PBEsol run on BaAgSbSe3 [P21/m], (010) surface, 6.3 Å film finished: mean NN distance = 2.686 angstrom, distance between the top and bottom atomic planes of the slab = 5.009 angstrom, shortest nearest-neighbor distance = 2.504 angstrom
r2SCAN run on GeSiO4 [P21/c], (001) surface, 7.0 Å film finished: mean NN distance = 1.695 angstrom, distance between the top and bottom atomic planes of the slab = 6.497 angstrom, shortest nearest-neighbor distance = 1.618 angstrom